## OH-terminated α-cristobalite SiO2(101) with 4.9 single Si-OH groups per nm², band of the bend of OH bonded to Si (mixed with the Si-O stretch of OH bonded to Si; motion of the slab's own bonds; 2 modes per cell) at the reacting site before the step O-H* + SiMe3Cl → O-SiMe2Cl* + CH4, cell covering 1.6 square nanometres
r²SCAN+rVV10 results
remark: such values missed their lab check in r2SCAN+rVV10
harmonic freq. (intensity-weighted avg.): 983 cm^-1